Calculated properties

crystal & space group & system & theory & remark & result \\
\hline
cubic aluminum arsenide & - & substitutional Si impurity at the Al site next to a substitutional O impurity at the As site (SiAl–OAs), in its lowest form at each charge & HSE06 & not checked against measurements & lowest eigenvalue of the elastic dipole tensor in charge state +1, with the Fermi level at the VBM (positive for lattice expansion) -17.4 eV; middle principal elastic dipole moment at charge +1, Fermi level at VBM (sign convention: positive expands the crystal) -17.4 eV; largest principal elastic dipole component, q = +1, Fermi level referenced to and set at the VBM (positive sign for lattice dilation) 0.6 eV \\
zinc-blende ZnSe & F-43m & interstitial K & HSE06 & a lower state may be missing; this method missed its lab check & upper limit of the stable charge-state range 1 e; lowest stable defect charge state 0.00 e \\
monoclinic hafnium oxide & - & substitutional La impurity at the Hf site next to a substitutional Al impurity at the Hf site (LaHf–AlHf), charge -1, spin 1/2, about C1 symmetry, nucleus: Hf with 7 O at 2.02 to 2.32 Å, 2.13 Å from the atom with the most spin & PBEsol on HSE06 geometries & this charge is never the stable one; the isotropic part lacks core polarization & ¹⁷⁷Hf Fermi contact hyperfine interaction -16.6 MHz; ¹⁷⁷Hf anisotropic hyperfine parameter b (A∥ = a + 2b) -0.55 MHz \\
a-In–Ga–Zn–O with cation ratio In:Ga:Zn = 3:2:1 & - & O atom (bonded to 1 In and 2 Ga; 2.93 Å from the defect) at an O vacancy holding one H (charge +1; as H on metal; the missing O was bonded to 1 In, 1 Ga and 1 Zn; nearest metals Ga at 1.7 Å, In at 2.0 Å, Zn at 3.2 Å, Ga at 3.2 Å and In at 3.7 Å) & LAK on r²SCAN geometries & such values missed their lab check; a learned potential made the glass; includes a lasting rearrangement of the glass & ¹⁷O quadrupolar coupling constant C_Q 5.11 MHz \\
supported Re_2 cluster on bare c-TaN(100) with a distorted substrate & - & - & PBEsol & a soft, vacancy-free slab, unlike the real crystal; the same calculation in r2SCAN+rVV10 missed its lab check; reactions weren't searched for, so a lower one may exist & ΔE (surface-bond-breaking vs lowest-energy intact configuration) -1.07 eV \\
bare rutile GeO$_2$(110) slab & - & etch step Cl2(g) → Cl (on 1 Ge) + Cl (on 1 O) (Cl2 breaking its Cl-Cl bond), 1.07 nm² cell & HSE06-D3(BJ)//r²SCAN+rVV10 & sensitive to the slab's thickness & calculated electronic gap of the starting thin slab model, counting surface states 3.49 eV; position of the slab's highest filled level prior to reaction, with the vacuum level set to zero -9.17 eV; vacuum-referenced lowest unoccupied eigenvalue of the slab prior to the step -5.68 eV; calculated band gap of the thin slab at the transition state, including surface states 2.99 eV; calculated E$_g$ of the thin slab with adsorbed products, surface states included 3.08 eV \\
amorphous indium-zinc oxide (2:1 In:Zn) & - & In atom (bonded to 6 O; 3.34 Å from the defect) at an O vacancy (charge +2; the missing O was bonded to 1 In and 3 Zn; nearest metals Zn at 1.9 Å, Zn at 2.3 Å, Zn at 2.4 Å, In at 2.5 Å and In at 3.3 Å) & r2SCAN & not checked against measurements; a learned potential made the glass; without the cell's charged background, about 0.2 eV higher per unit of positive charge; with the core hole its sign may differ & initial-state In 1s core-level shift (CLS) from the mean In binding energy in the defect-free film -0.17 eV; initial-state ΔBE(In 1s) vs. the same atom without the defect 0.00 eV \\
hydroxylated (001) face of monoclinic-phase ZrO$_2$ bearing 7.5 bridging OH groups per square nanometer & - & Cl atom (in AlCl2; bonded to Al, and to Zr of the surface; accepting an H bond from O) of the adsorbed product of the step O-H* + AlCl3 → O-AlCl2* + HCl, coverage 0.93 per nm² & r²SCAN ΔSCF on r²SCAN+rVV10 geometries & its lab check passed, but had no case like this; the product may have lower forms & E$_B$(Cl 2p3/2) (adsorbate-free surface E$_{vac}$ = 0, calibrated to one experimental line) 203.57 eV \\
isolated Sb adatom at the B-type step (triangular microfacet) on Pd(111) & - & - & transition-state theory on r²SCAN+rVV10 with PBEsol's prefactor & this method missed its lab check on barriers; the slab's magnetism may be an artefact; the prefactor is assumed, and may be tenfold off; only a scale, as the barrier is under 3 kT & Γ$_{ex}$ per path for step descent at 25 °C 3.7e+11 s⁻¹; Γ$_{ex}$ per path for step descent at 100 °C 5.3e+11 s⁻¹; Γ$_{ex}$ per path for step descent at 250 °C 8e+11 s⁻¹; Γ$_{ex}$ per path for step descent at 400 °C 1e+12 s⁻¹ \\
near-interface N vacancy in Al$_2$O$_3$/GaN(0001) & - & 0.9 Å into the GaN from interface 2, the N face, (000-1), of GaN against Al2O3 & r2SCAN & one site in one model; one charge is only metastable; the same calculation in HSE06 missed its lab check & defect transition level (+2/+1) above E$_V$ of GaN -0.19 eV; defect transition level (+1/0) above E$_V$ of GaN 3.13 eV; defect transition level (0/-1) above E$_V$ of GaN 3.21 eV \\
lithium- and indium-codoped wurtzite ZnO, with 16.7% and 16.7% of cation sites occupied, respectively & - & stress-free, one quasi-random Zn32Li8In8O48 cell, uniform polarization reversal through the layered hexagonal structure & LDA & not checked against measurements & activation barrier for ferroelectric switching 55.9 meV per formula unit; energy of the polarization-reversed state with respect to the starting state, for a fixed dopant arrangement -0.7 meV per formula unit; switched charge density along c divided by two (P$_s$) 79.4 μC/cm2 \\
a-In–Ga–Zn–O with cation ratio In:Ga:Zn = 2:1:1 & - & O atom (neighbours Ga at 1.96 Å (which has 5 O), Zn at 1.98 Å (4 O), Zn at 2.13 Å (5 O), In at 2.14 Å (6 O); 2.62 Å from the defect) at interstitial H (charge -1; as H on metal; nearest metals Ga at 1.6 Å, In at 2.6 Å, Ga at 2.7 Å, Zn at 2.7 Å and Ga at 2.8 Å) & HSE06 on r²SCAN geometries & such values missed their lab check; a learned potential made the glass; usually not the lowest form at this charge & ¹⁷O quadrupolar coupling constant C_Q 2.71 MHz; electric-field-gradient (EFG) asymmetry η 0.60 \\
gas-phase dissociative electron attachment e⁻ + YEt2(OH) → YEt(OH) + C2H5⁻ & - & - & PBE0-D3(BJ)//ωB97X-D3(BJ) & not checked against measurements & 0 K thermochemical limit for the reaction 2.95 eV \\
bixbyite dysprosium oxide & - & Dy-site Ru, substitutional site 8a, coordination number 6 with O ligands, mean bond length at the site 2.28 Å & HSE06 & less sure for a partly filled d or f shell; the host's gap may be too narrow & trap level E$_t$ − E$_v$ (1+/2+) 1.85 eV; trap depth E$_c$ − E$_t$ (1+/2+) 3.62 eV; trap level E$_t$ − E$_v$ (0/1+) 2.90 eV; trap depth E$_c$ − E$_t$ (0/1+) 2.56 eV; trap level E$_t$ − E$_v$ (1−/0) 3.92 eV; trap depth E$_c$ − E$_t$ (1−/0) 1.55 eV \\
amorphous gallium-zinc oxide (5:1 Ga:Zn) & - & Ga atom (bonded to 4 O; 2.70 Å from the defect) at interstitial H (charge +1; as a hydroxyl; nearest metals Ga at 2.3 Å, Ga at 2.4 Å, Ga at 2.7 Å, Ga at 2.9 Å and Ga at 3.0 Å) & r2SCAN & not checked against measurements; a learned potential made the glass; without the cell's charged background, about 0.2 eV higher per unit of positive charge; with the core hole its sign may differ & initial-state Ga 1s core-level shift (CLS) from the mean Ga binding energy in the defect-free film 0.22 eV; initial-state ΔBE(Ga 1s) vs. the same atom without the defect -0.03 eV \\
LaCl$_3$ (10$\bar{1}$0) & - & ligand transfer Cl* + Hacac → acac* + HCl, which hands acac to a top La atom (originally bonded to 8 Cl), 1.96 nm² cell & rev-vdW-DF2//r²SCAN+rVV10 & r2SCAN+rVV10 missed its lab check on barriers; a lower path may exist & intrinsic barrier from the adsorbed state 0.76 eV; saddle-point energy relative to the separated reactants -0.42 eV; reverse activation barrier relative to the adsorbed products 0.05 eV; max_(i<j) (E$_j$ − E$_i$) along the reaction path, including desorption 0.96 eV \\